DFT results

| Formula | Case | Theory | Remark | Result |
|---|---|---|---|---|
| amorphous Ga2O3 | O atom (bonded to 3 Ga at 1.83 to 1.89 Å), defect-free, quenched sample 4 | r2SCAN meta-GGA | such values missed their lab check; a learned potential made the glass | quadrupole coupling C_Q of ¹⁷O 6.57 MHz; field-gradient asymmetry η 0.14 |
| amorphous InGaZnO4 generated with a cooling rate of 270 K/ps | O atom (bonded to 2 In and 1 Ga at 1.84 to 2.11 Å), defect-free quenched configuration #7 | r2SCAN with semicore states | such values missed their lab check; a learned potential made the glass | quadrupole coupling C_Q of ¹⁷O 6.02 MHz |